{"formula": "amorphous InGaZnO4 with a low mass density of 5.53 g cm⁻³", "case": "O atom (of a hydroxyl; neighbours Zn at 2.09 Å (which has 4 O), Ga at 2.11 Å (5 O), In at 2.15 Å (5 O); H at 0.993 Å; 0.99 Å from the defect) at interstitial H (charge +1; as a hydroxyl; nearest metals Zn at 2.5 Å, In at 2.6 Å, Zn at 2.6 Å, Ga at 2.7 Å and Zn at 2.9 Å), 1 eV broadening, energies calibrated against the measured ZnO peak", "xc": "LAK with a full core hole on r²SCAN geometries", "remark": "not checked against measurements; a learned potential made the glass; the structure isn't a minimum in HSE06; includes a lasting rearrangement of the glass", "oxygen K-edge photoabsorption cross section at peak 1 of 2 [Mb]": 1.34, "X-ray absorption cross-section σ at the 2nd of 2 O K-edge peaks [Mb]": 0.60}
{"formula": "low-cristobalite SiO2(101) carrying 4.9 single silanol (≡Si–OH) sites per nm²", "case": "etch step (*O)3Si(SH) + H2O(g) → (*O)2Si(OH)(SH) + *OH (H2O breaking the Si-O back bond), periodic slab with a lateral area of 1.63 nm²", "xc": "r²SCAN+rVV10", "remark": "charges from the smooth valence density", "sum of the Bader charges of the atoms from the gas phase at the TS [e]": -0.07, "summed Bader partial charge of the atoms supplied by the gas (after reaction, before product desorption) [e]": -0.07}